At the PBE0-D3(BJ) level, the gas-phase reaction Mg(OMe)2 + H2O → Mg(OH)(OMe) + MeOH (remark: not checked against measurements) shows a reaction enthalpy change, ΔH_rxn (298 K) of 0.9 kJ/mol and a ΔrS(298 K, 1 bar) of 38 J/(mol K).
At the optB88-vdW//r²SCAN+rVV10 level, the reaction [C4H9O3P]H* + HfCl4 → [C4H9O3P]HfCl3* + HCl at a full inhibitor layer of butylphosphonic acid (bound by BuPO3H2 + OH* → PC4H10O3* + H2O; 5.4 per nm²), less one molecule per cell, on amorphous Al2O3 surface bearing 7.2 OH groups per nm² (A = 1.11 nm² per cell) (remark: not checked against measurements; one patch of a glass that a learned potential made; the reference layer relaxed to a lower form; the slab has a lower form) shows a ΔE‡ relative to the separated reactants of -0.29 eV and a reaction barrier from the adsorbed state of 0.63 eV.
According to r²SCAN on r²SCAN+rVV10 geometries, a surface Hf atom (bonded to 6 O, and to I of the adsorbate; 1.5 Å below the adsorbate-free surface's top heavy atom) beside the adsorbed product of the step O-HfI3* + H2O → O-HfI2(OH)* + HI (earlier: HfI4 binds at O-H and loses I as HI) on hydroxylated monoclinic HfO2(-111), with 2.3 terminal OH and 2.3 bridging OH per nm² (coverage 0.76 per nm²) (remark: the product may have lower forms) has a Bader effective charge of hafnium in the ground state of 2.63 e and a Hf Bader charge (core-hole state, incl. hole charge) of 2.70 e.
According to scalar-relativistic Hartree-Fock, an isolated neutral Mn–Y atom pair (lowest electronic state found, head-on collision, vs. center-of-mass energy) (remark: not checked against measurements) has a minimum internuclear distance at a collision energy of 3000 eV of 0.4029 Å.
At the r²SCAN on r²SCAN+rVV10 geometries level, a C atom (in CH3; bonded to 3 H, and to Ir of the surface) of the adsorbed product of the step InMe3 → InMe2* + Me* on adsorbate-free Ir (111) facet (adsorbate coverage of 0.98 per nm²) (remark: the product may have lower forms) shows a Bader effective charge of carbon in the ground state of -0.23 e, a C Bader charge (core-hole state, incl. hole charge) of -1.09 e and a number of electrons gained by the adsorbate on core-hole formation from Bader analysis, which overestimates the charge transfer of 0.74.
At the CCSD(T)//ωB97X-D3(BJ) level, the gas-phase EI fragmentation CdCl2 + e⁻ → [CdCl]⁺ + Cl + 2e⁻ (remark: not checked against measurements) shows a 0 K thermochemical limit for the reaction of 12.52 eV.
At the LAK on r²SCAN geometries level, an O atom (bonded to 2 In and 2 Ga; 3.16 Å from the defect) at an O vacancy holding one H (charge -1; as H on metal; the missing O was bonded to 1 In, 1 Ga and 2 Zn; nearest metals Zn at 1.6 Å, Zn at 1.9 Å, Ga at 2.2 Å, In at 2.6 Å and Ga at 3.0 Å) in amorphous InGaZnO4 cooled from the melt at 3 K/ps (remark: such values missed their lab check; a learned potential made the glass; metals trap two of the electrons, and in HSE06 such forms are almost never as stable as charge +1) shows a ¹⁷O C_Q of -2.69 MHz.
At the r²SCAN+rVV10 level, the reaction O-Zr(C5H5)(NMe2)2* → O-ZrH(C5H5)(NMe2)* + MeN=CH2 (β-hydride elimination; following O-H* + ZrCp(NMe2)3 → O-Zr(C5H5)(NMe2)2* + HNMe2; the grafted Zr is bonded to one O of the surface) on α-cristobalite SiO2(101) with 4.9 Q3 silanols (single Si-OH) per nm² (A = 1.63 nm² per surface cell) shows a d_Zr-H (new bond, final state) of 1.93 Å.
At the r²SCAN+rVV10 level, a surface Y atom (bonded to 3 O and 3 F; 1.3 Å below the surface's top heavy atom) of fluorinated bixbyite Y2O3(111), with 3.1 bridging F per nm² shows a d_Y-O of 2.19 Å and a d_Y-F of 2.33 Å.
At the RPBE//rev-vdW-DF2 level, NbBr4_ads → NbBr3_ads + Br_ads on silicon-terminated NbSi2(10-12) (remark: this method puts whole depositions too far uphill; the surface itself rearranges) shows a reaction energy with each species adsorbed separately of -0.64 eV.
At the PBEsol + harmonic transition-state theory on rescaled r²SCAN geometries and vibrations level, interstitial C diffusion in platinum (Pt) (No. 225) (remark: the same calculation in r2SCAN missed its lab check on diffusivities; run without spin, though r2SCAN would give the crystal moments) shows a log₁₀ D (D in m²/s) at 100 °C of -20.7, a log₁₀ D (D in m²/s) at 400 °C of -14.2, a log₁₀ D (D in m²/s) at 800 °C of -11.2, a diffusion activation energy Q (from the slope of the Arrhenius plot at 400 °C) of 1.07 eV and a base-10 logarithm of the Arrhenius prefactor for diffusion in m²/s at 400 °C of -6.2.
At the HISS level, a-In-Zn-O (In:Zn = 1:1) containing an H_i defect (162-atom supercell, sample 6, EF at the CBM, referenced to ½H2) (remark: a learned potential made the glass; the activation energy is too high, to judge by measurements; the highest saddle's energy is only estimated) shows a sum of the lowest formation energy and the long-range migration barrier, charge +1 of 0.31 eV.